[r2SCAN+U+rVV10 shifted to the HSE06 gap] Cs2MoBr5Cl in Fmm2: refractive index at 589 nm (along a) = 2.25, refractive index at 589 nm (along b) = 2.03, refractive index at 589 nm (along c) = 2.12
[r2SCAN shifted to the HSE06 gap] HgZnO2 in R-3m: refractive index at 589 nm (across c) = 2.33, refractive index at 589 nm (along c) = 2.76
[r2SCAN+U shifted to the HSE06 gap] monoclinic Ca2CrO3(PO4) in Cm, #8: refractive index at 589 nm (at 33° from a) = 1.78, refractive index at 589 nm (along b) = 1.85, refractive index at 589 nm (at 45° from c) = 1.86
[r2SCAN+U+rVV10 shifted to the HSE06 gap] monoclinic SrFe2Cl8 in C2/c, #15: refractive index at 589 nm (nearly perpendicular to the bc plane) = 1.79, refractive index at 589 nm (at 10° from c) = 1.86, refractive index at 589 nm (along b) = 1.93